## incoming H atom adsorbed on Mo(110) with 8.0 H per nm² already on the surface, simulation cell of 1.12 nm² in the surface plane
rev-vdW-DF2 results
shortest bond from adsorbate H to surface Mo: 1.90 Å